Calculated properties

At the PBEsol ΔSCF on r2SCAN+rVV10 geometries level, a C atom (bonded to H and 2 C) of intact adsorbed acetylacetone (enol) on fluorine-terminated m-HfO2(001) with a bridging F density of 7.6 nm⁻² (coverage = 0.95/nm2) (remark: its lab check passed, but had no case like this; one of several forms of this termination; the surface is metastable, as it has a lower form) shows a C 1s core ionization energy (relative to the vacuum level of the surface with no adsorbate, calibrated using one experimental peak) of 290.79 eV.
According to HSE06-D3(BJ)//r2SCAN+rVV10, the reaction GeCl3* → GeCl2* + Cl* (decomposition of an adsorbed fragment; the group's Cl moves to a surface Si atom that is two bonds from its site, and its Ge atom bonds to a surface Si atom that is two bonds from its site) at the two atoms of one dimer (Si-GeCl3 and Si-Cl) on otherwise bare Si(001)-(2×1) (in-plane supercell area 2.36 nm²) (remark: r2SCAN+rVV10 missed its lab check on barriers; may be too high, as neighbouring dimers tilt alike at a saddle; the path was followed in a higher electronic state; the surface rearranged as it relaxed) has an E_a (relative to the path's starting point) of 0.35 eV and a reverse barrier of 1.33 eV.
According to r2SCAN + T-matrix and Boltzmann transport, copper at the boron position in cubic BN (charge -1, 1 unpaired electron, no free-carrier scattering) (remark: this method missed its lab check on dopants that give free carriers; the defect's scattering is probably a little low; leaves out scattering by the defect's spin or reorientation; rough, as its electronic state depends on the k-points; the force constants are rough) has a n_defect for a 10% reduction in κ_L at 300 K of 2.4e+18 cm^-3 and a n_defect for a 50% reduction in κ_L at 300 K of 3.8e+19 cm^-3.
At the rev-vdW-DF2 level, carbon atom adsorbed on Co/Si-terminated CoSi (100) at a CO precoverage of 3.4 per nm² (slab cell with a surface area of 1.17 nm²) (remark: this method missed its lab check on clean surfaces; the surface itself rearranges) shows a formation energy referenced to gas-phase CH4 and H2 of 2.51 eV and an E_ads − E_ads(clean surface), positive if weaker of -0.04 eV.
According to TASK, O-vacancy defect near the interface of an amorphous HfO2 film on amorphous SiO2 (z = 2.7 Å into amorphous HfO2, with z = 0 at interface 1) (remark: one site in one model; shallow levels aren't counted; includes a wider rearrangement of the stack; a lower structure may be missing) has a stable charge state at the VBM of amorphous HfO2 of 2 e and a stable charge state at the CBM of amorphous HfO2 of 0.00 e.
At the DFT-r2SCAN level, an O atom (bonded to 2 In and 2 Ga; 3.93 Å from the defect) at interstitial H (charge -1; as a hydroxyl; nearest metals In at 2.5 Å, Ga at 2.7 Å, In at 2.8 Å, In at 2.8 Å and Ga at 2.9 Å) in amorphous indium gallium oxide with an atomic In:Ga ratio of 2:1 (remark: such values missed their lab check; a learned potential made the glass; it may ionize in a larger cell; metals trap two of the electrons, and in HSE06 such forms are almost never as stable as charge +1; includes a lasting rearrangement of the glass) shows a C_Q (e²qQ/h) of ¹⁷O of -2.21 MHz and a quadrupolar asymmetry parameter η_Q of 0.41.
At the rev-vdW-DF2 level, the bond-breaking step CH3CH2I* → CH3CHI* + H* on oxygen-precovered ruthenium (0001), 9.8 O nm⁻² (slab cell with a surface area of 1.02 nm²) (remark: not checked against measurements) shows a surface reaction energy ΔE, each adsorbate in its own cell of 0.54 eV.
According to harmonic transition-state theory on rev-vdW-DF2, dissociation of adsorbed SiBr2N(CH3)2 into SiBrN(CH3)2* and Br* on Si-terminated Mo5Si3(110) (remark: this method missed its lab check on barriers) has a log10 of the rate constant of the forward reaction in s⁻¹ at 200 °C of 10.2, a log10 of the rate constant of the forward reaction in s⁻¹ at 300 °C of 10.7, a log10 of the rate constant of the forward reaction in s⁻¹ at 400 °C of 11.1 and a base-10 logarithm of the per-site reverse rate constant in s⁻¹ at 300 °C and unit coverages of 2.6.
At the DFT-r2SCAN level, an O atom (bonded to 1 In, 1 Ga and 1 Zn; 2.86 Å from the defect) at interstitial H (charge -1; as H on metal; nearest metals Ga at 1.7 Å, In at 2.1 Å, Zn at 3.5 Å, Ga at 3.6 Å and Ga at 3.8 Å) in amorphous In-Ga-Zn oxide (In:Ga:Zn = 1:2:1) (remark: not checked against measurements; a learned potential made the glass; usually not the lowest form at this charge; includes a lasting rearrangement of the glass; without the cell's charged background, about 0.2 eV higher per unit of positive charge; with the core hole its sign may differ) shows an initial-state ΔBE(O 1s) vs. the O mean in the defect-free film of -0.45 eV and an O 1s BE shift (initial state only, same atom, defective minus pristine) of -0.67 eV.
At the DFT-HSE06 level, a Si dangling bond (backed by two Si and one Ge, a model of the Pb1 centre) near the interface of SiO2 on Si0.75Ge0.25(001) strained to Si (1.0 Å into the Si0.75Ge0.25 from interface 1, total charge 0, reaction: Si• + NH3 → Si-NH2 + H) (remark: one path at one site in one model; the bonds that change differ from those named; the released atom ends up bonded, not free; not checked against measurements) shows an initial-state energy on the reaction path, measured from the bare neutral dangling bond and isolated NH3 of 0.18 eV and an E_TS relative to neutral DB + NH3(g) of 1.95 eV.
According to rev-vdW-DF2, a single Cr adatom on θ-TaN(0001), with a full layer of NH in the places of the next N (remark: an idealized termination) has an adatom–N bond length (shortest) at the lowest-barrier diffusion transition state of 2.09 angstrom, an elevation above the unadsorbed surface's outermost atom at the activated state of the easiest hop of 0.41 angstrom, a q_Bader at the saddle point of the easiest hop of 0.74 e and an absolute Hirshfeld spin moment of the adatom at the saddle point of the easiest hop of 4.25 μB.
According to r2SCAN molecular dynamics, one impact of a neutral 50 eV Ar atom on non-crystalline SiO2 with F, in reconstructed form (0 K slab, normal-incidence trajectory whose line lies 0.56 Å from F 1.4 Å under the top and 0.92 Å from Si 2.3 Å under the top) (remark: the slab is thin for this impact; one trajectory, not a mean; a learned potential made the glass) has an Ar projectile depth at deepest penetration (from the topmost host atom, positive downward) of 1.67 angstrom.
According to DFT-HSE06, a defect pair of vanadium on the Si site and F on the C site in 4H-SiC (4H polytype, charge 0, spin 1, on the hexagonal site of Si and the quasi-cubic site of C, about Cs symmetry, nucleus: V with 1 F at 1.95 Å and 3 C at 1.99 to 2.01 Å, part of the defect and with the most spin) (remark: transition-metal guests' couplings missed their lab check; the orbital term is left out, and may be large) has a ⁵¹V isotropic HFCC of -60.9 MHz and a ⁵¹V anisotropic hyperfine coupling constant b (A_∥ = A_iso + 2b) of -33.3 MHz.
At the r2SCAN+rVV10 level, a single Mg adatom on Ir(111) shows a nearest Ir neighbor distance at the minimum-energy binding site of 2.61 angstrom, a height h at the preferred adsorption site, above the top atom of the clean surface of 2.06 angstrom, a Bader charge in the most favourable adsorption site of 1.41 e, an adatom local spin magnetic moment, magnitude, by Hirshfeld analysis at the energetically most favourable site of 0.00 μB and an energy of the hcp hollow relative to the fcc hollow of -0.054 eV.
At the LAK on r2SCAN geometries level, an O atom (bonded to 3 Ga; 3.30 Å from the defect) (the lower in coupling of 2 such) at interstitial H (charge -1; as H on metal; nearest metals Ga at 1.6 Å, Ga at 2.8 Å, Ga at 2.9 Å, Ga at 3.0 Å and Ga at 3.2 Å) in amorphous Ga2O3 (remark: such values missed their lab check; a learned potential made the glass; usually not the lowest form at this charge) shows a C_Q (e²qQ/h) of ¹⁷O of 4.96 MHz.
According to DD-r2SCAN, Sb on the N site (Sb(N)) in 2H-AlN (net magnetization 3 μB (q = +3), 2 μB (q = +2)) (remark: the spin is unsure; such values missed their lab check) has a Franck–Condon relaxation energy in charge state +3 after a vertical transition from charge state +2 of 0.68 eV, a Huang–Rhys factor in charge state +3, starting from the geometry of charge state +2 of 13, an effective vibrational energy ħΩ of the charge +3 state along the +3/+2 configuration coordinate of 41 meV, a Franck–Condon relaxation energy in charge state +2 after a vertical transition from charge state +3 of 0.73 eV, a Huang–Rhys factor in charge state +2, starting from the geometry of charge state +3 of 14 and an effective vibrational energy ħΩ of the charge +2 state along the +3/+2 configuration coordinate of 44 meV.
At the RPBE level, the F-Bi pair (F(i)–Bi(Ge)) in diamond-cubic Ge in Fd-3m (trigonal C_3v center with net charge 0, cell parameters taken from experiment) (remark: the cell may be too small; may depend on the cell's size and k-points) shows a length of the defect's F-Ge bond of 2.014 angstrom.
According to PBEsol on HSE06 geometries, Ag on the Ti site (Ag(Ti)) in rutile TiO2 (charge -2, spin 1/2, about C2h symmetry, nucleus: O with 2 Ti at 1.81 to 1.85 Å and 1 Ag at 2.30 Å, 2.3 Å from the atom with the most spin, mean of 2 alike) has a ¹⁷O Fermi contact term of -3.61 MHz, a ¹⁷O anisotropic hfi parameter (A∥ − a)/2 of -5.47 MHz and a spin-up minus spin-down electron count in the atom's Voronoi cell of 0.032 electrons.
At the DFT-HSE06 level, the Y-Cl pair (Y(Al)–Cl(O)) in alpha-Al2O3 (charge 0, spin 1/2, about C1 symmetry, nucleus: O with 3 Al at 1.80 to 1.91 Å and 1 Y at 2.16 Å, 2.16 Å from the atom with the most spin) (remark: this charge is never the stable one) shows a ¹⁷O Fermi contact term of -0.94 MHz, a ¹⁷O anisotropic hfi parameter (A∥ − a)/2 of -4.44 MHz, a spin-up minus spin-down electron count in the atom's Voronoi cell of 0.054 electrons and a p-projected spin magnetization within the atom's PAW sphere of 0.012 electrons.
According to DFT-r2SCAN, Ru diffusion within the Σ5 symmetric tilt grain boundary with (210) boundary plane and [001] tilt axis in fcc Cu (remark: this method missed its lab check) has an activation enthalpy of diffusion in the [001] direction, including any defect formation enthalpy of 1.08 eV, an activation enthalpy of diffusion in the [1-20] direction, including any defect formation enthalpy of 1.23 eV, an activation energy difference relative to bulk diffusion, along the easiest direction of -1.32 eV and a Q_gb,min − Q_bulk + E_seg of -1.40 eV.
According to RPBE//r2SCAN+rVV10, the removal of one surface atom as GaCl3(g) on Cl-covered GaN(10-10) at a coverage of 12.2 Cl atoms/nm², starting from the clean surface (0.99 nm² slab cell) (remark: not checked against measurements; a rebuilt layer, which a real surface needn't reach; an upper bound) has a removal energy of the most easily removed site found, with surface species providing any ligands of -0.55 eV.
According to r2SCAN+rVV10, one Ar atom in amorphous hydrogenated silicon-rich nitride (SiN:H) with 13 atomic percent hydrogen (simulation cell Si52N56H16) (at one cell's bottleneck, in a ring of 8 Si and 5 N atoms, centred 1.39 Å from the nearest atom of the undisturbed glass, closest contact Ar to H 2.13 Å, at the transition state) (remark: the glass is a bond-switching model) has an ω_harm of the guest (highest mode, fixed host) of 310 cm-1 and a guest harm. vib. freq. (2nd highest, glass fixed) of 170 cm-1.
At the r2SCAN+rVV10//rev-vdW-DF2 level, the reaction Cu(hfac)(vtms)* → Cu(vtms)* + hfac* on Al-terminated θ-CuAl2(001) precovered with 13.7 H per nm² (1.83 nm² cell, hfac: hexafluoroacetylacetonate, vtms: vinyltrimethylsilane, SiC5H12) (remark: the same calculation in rev-vdW-DF2 missed its lab check on clean surfaces' barriers; the surface itself rearranges; the layer rearranges into a higher form than its reference, and a lower one may exist; may include a further rebuilding of the surface) shows a transition-state energy relative to the gas-phase reactant of -2.62 eV.
At the ωB97X-D3(BJ) level, gaseous SiCl3(iPr-amd)⁻ (doublet, anion of: trichloro(N,N'-diisopropylacetamidinato)silane) shows a maximum Cl–Si–N valence angle of 155 ° and a ∠N–Si–N of 74 °.
According to r2SCAN+rVV10//rev-vdW-DF2, Al(CH3)2Cl_ad on the CoAl(110) facet terminated by both Al and Co and already bearing Cl adatoms at an areal density of 6.6 nm⁻² (slab cell with a surface area of 0.91 nm²) (remark: the same calculation in rev-vdW-DF2 missed its lab check on clean surfaces; the energy of spin polarization is rev-vdW-DF2's; an adsorbed state may be short-lived; it may split as it lands; the slab's lower magnetic state isn't used; it binds differently on the clean surface) has an E_ads − E_ads(clean surface), positive if weaker of 1.23 eV.
According to r2SCAN+rVV10 on rescaled r2SCAN geometries, He trapped at a vacancy of Sc in ScAl in Pm-3m (He neighbors: 8 Al + 6 Sc, incl. vacancy formation energy, μ(He) from He(g), μ(Sc) from elemental Sc) (remark: not checked against measurements) has a heat of solution without zero-point correction of 2.49 eV and a solution energy E_sol with r²SCAN ZPE of 2.56 eV.
At the r2SCAN with HSE06 band edges level, interstitial Li in MgZnO2 in Pmc21 (an ordered alloy, in the growth that favours it most, with chemical potentials relative to the elements of -1.38 eV for Li) (remark: a lower state may be missing; the host itself is unstable; the chemical potentials are unsure; not checked against measurements) shows an E_f(q = +1, E_F = E_VBM) of -1.96 eV and a ΔH_f (E_F = E_VBM + E_g/2) of -0.02 eV.
At the r2SCAN ΔSCF level, a Tc-for-Ga substitution in zincblende AsGa in #216 (charge 0, atom: Ga with 4 As at 2.45 to 2.47 Å, 4.0 Å from the defect) (remark: such values missed their lab check, which had only other elements; one k-point can split like atoms by about 0.3 eV) shows a Ga 2p core-level shift relative to the perfect crystal of -0.11 eV, an initial-state component of the gallium 2p XPS chemical shift, referenced to the defect-free host of -0.05 eV and a ΔE_B(Ga 2p) due to final-state effects (vs. the pristine host) of -0.06 eV.
At the HSE06 on r2SCAN geometries level, an O atom (bonded to 4 In; 3.76 Å from the defect) at interstitial H (charge +1; as a hydroxyl; nearest metals In at 2.6 Å, In at 2.6 Å, In at 2.6 Å, In at 2.7 Å and In at 2.8 Å) in amorphous In2O3 (remark: such values missed their lab check; a learned potential made the glass) shows a C_Q (e²qQ/h) of ¹⁷O of 5.47 MHz.
At the r2SCAN+rVV10//rev-vdW-DF2 level, the reaction CoCp(CO)2* → Co(cyclo[CCHCHCHCH])(CO)2* + H* on Si-terminated CoSi2(111) precovered with 8.1 Cl per nm² (slab cell with a surface area of 1.49 nm²) (remark: the same calculation in rev-vdW-DF2 missed its lab check on clean surfaces' barriers; the surface itself rearranges; the layer rearranges into a higher form than its reference, and a lower one may exist; it binds differently on the clean surface) shows a transition-state energy relative to that on the clean surface, both referenced to the gas phase of 2.92 eV.
At the harmonic transition-state theory on optB88-vdW//rev-vdW-DF2 level, SiH2I2* dissociating to SiH2I* and I* on δ-Ni2Si(100) (b < a < c), Ni-terminated and precovered with 22.9 Ni/nm² (slab cell with a surface area of 1.05 nm²) (remark: the same calculation in rev-vdW-DF2 missed its lab check on clean surfaces' barriers; it may split as it lands; the saddle is mainly another motion than the bond's breaking; further bonds break past the saddle) shows a log10 of the rate constant of the forward reaction in s⁻¹ at 200 °C of 12.1, a log10 of the rate constant of the forward reaction in s⁻¹ at 300 °C of 12.2 and a log10 of the rate constant of the forward reaction in s⁻¹ at 400 °C of 12.2.
According to optB88-vdW//rev-vdW-DF2, the reaction RuF5(g) + 4/3 Al(CH3)3(g) → RuAl(s) + 1/3 AlF3(g) + 4 CH3F(g) (remark: this method missed its lab check, putting depositions too far uphill) has a ΔE_el for the reaction of -4.81 eV, a ΔG at 200 °C with each gas at 1 bar of -5.45 eV, a ΔG at 300 °C with each gas at 1 bar of -5.61 eV and a ΔG at 400 °C with each gas at 1 bar of -5.76 eV.